DFT results

## bare Cu(111), reaction Al(iBu)3 → C12H26Al* + H* (by C-H scission; Al(iBu)3 = triisobutylaluminium) at a full inhibitor layer of aniline (bound by aniline → C6H6N* + ½ H2; 5.4 per nm²), 1.48 nm² cell
r2SCAN+rVV10 results
remark: a surface atom is drawn up, over an unknown barrier; an unconfirmed saddle
transition-state Bader charge of the reacting Cu atom: 0.57 e
transition-state Bader charge of the reacting C atom: -0.05 e
transition-state Bader charge of the reacting H atom: -0.43 e